| crystal | system | theory | remark | result |
|---|---|---|---|---|
| a-InGaO (In:Ga = 2:1) | In atom (bonded to 6 O at 2.11 to 2.25 Å), defect-free, quenched sample 5 | LAK on r2SCAN geometries | such values missed their lab check, which had only other elements; a learned potential made the glass | ¹¹⁵In nuclear quadrupole coupling constant (C_Q) 186 MHz |
| a-InZnO (In:Zn = 5:1) | In atom (bonded to 5 O and 1 H; to 6 O without the defect; 2.06 Å from the defect) at an O vacancy with one H 3.4 Å away (charge -1; as H on metal; the missing O was bonded to 3 In and 1 Zn; the metals nearest to the vacant site are In at 1.7 Å, In at 2.0 Å, In at 2.4 Å, In at 2.5 Å and Zn at 3.7 Å) | r²SCAN | such values missed their lab check, which had only other elements; a learned potential made the glass; the structure isn't a minimum in HSE06; it may ionize in a larger cell; metals trap two of the electrons, and in HSE06 such forms are almost never as stable as charge +1; the sign means little, as η is near 1 | ¹¹⁵In nuclear quadrupole coupling constant (C_Q) -242 MHz; quadrupolar asymmetry 0.95 |